Computed values

PBEsol + Boltzmann transport with a constant mean free path gives BaAlGeF (P4/nmm) (r²SCAN geometry) (remark: the same calculation in r2SCAN missed its lab check; the mean Hall coefficient's sign depends on the scattering that is assumed; may not be converged; so anisotropic that a polycrystal's value can lie far from the mean; numerically unsure, as it hardly conducts in one direction) a normal Hall coefficient at 295 K (low field along a, negative for n-type conduction) of -34.0 ×10⁻¹⁰ m³/C, a normal Hall coefficient at 295 K in a weak magnetic field parallel to c (negative for n-type conduction) of 13.0 ×10⁻¹⁰ m³/C and a directionally averaged low-field Hall coefficient R_0 at T = 295 K of -18.4 ×10⁻¹⁰ m³/C.

BEEF-vdW on rescaled rev-vdW-DF2 geometries gives subsurface interstitial O under the Co/Si-terminated CoSi(100) surface (1.3 O atoms/nm², most stable site up to 2.15 Å deep) (remark: the same calculation in rev-vdW-DF2 missed its lab check on pure metals) a relative energy vs. surface O of 2.90 eV.

r²SCAN+rVV10//rev-vdW-DF2 predicts that the reaction cyclo[C(CH)CHCHCHCHCH]* + O* → cyclo[C(C)CHCHCHCHCH]* + OH* on Mo(110) (remark: not checked against measurements) has an energy of reaction with all species adsorbed separately of 0.87 eV.

rev-vdW-DF2 predicts that the TiSi(210) surface reaction SiHN(CH3)2* → SiN(CH3)2* + H* (Si-terminated slab, cell edges b < c < a) has a Si-H separation at the saddle point for the dissociating bond of 2.04 Å, an absolute value of the transition-state imaginary frequency, frozen slab of 764 cm^-1, a q_Bader(ads) at the TS of -0.59 e and a ΔZPE‡ (forward) of -0.09 eV.